Simulation summary

With r2SCAN meta-GGA, we obtain for Mn2Pd5Au5 (C2/m) an average volume per atom of 16 Å^3/atom.
Calculations on alpha-SrSiO3 (C2/c) (gap: HSE06, wavelength: 589, thickness: 500) with r²SCAN with independent particles and HSE06's gap, at long wavelengths yield a long-wavelength refractive index (IPA) of 1.61 and a static birefringence Δn (IPA) of 0.026. Experiment gives it a refractive index of 1.637 (at 589 nm, greatest principal value).
With HSE06 hybrid DFT, we obtain for Cu2MgSnS4 (I-42m) a calculated direct band gap of 1.51 eV. Measurements on it find a band gap of 1.6 eV.
With r²SCAN+rVV10, we obtain for Gd3AlO6 (Cmc21) a crystal density of 7.31 g/cc, an energy relative to competing phases of 20 meV per atom and a cohesive energy of 7.07 eV/atom.
Calculations on Cs2V5O13 (I4mm) with r²SCAN+U yield a calculated E_g of 1.5 eV.
Calculations on Sr3AsP2 (P-62m, No. 189) (temperature: 600, bands: hse06, carriers: holes, doping: 19) with strained cells' stresses (r²SCAN) yield a longitudinal elastic constant supplied to AMSET of 82 GPa.
Calculations on Y4N3 (R-3m, No. 166) with Meep, on r²SCAN+rVV10 yield an extinction ratio of the wire grid at 365 nm of 8.5 dB and a WGP transmittance at 365 nm of 77 %.
With r2SCAN meta-GGA, we obtain for AlZnSc (Immm, No. 71) a modulus of rigidity (G) of 64 GPa and a modulus of elasticity of 155 GPa.